Task: estimate the rev-vdW-DF2 result for the Ru(0001) slab with a single H-for-Ru substitution at 4.2 Å depth (H sits at the side of the vacancy, whose formation is included).
Answer: z(H) − z(top atoms of clean surface) -4.91 angstrom, off-site displacement of H 1.37 angstrom, r(H–nearest Ru) 1.96 angstrom, atoms-in-molecules (AIM) charge of hydrogen -0.14 e and maximum host-atom displacement 0.05 angstrom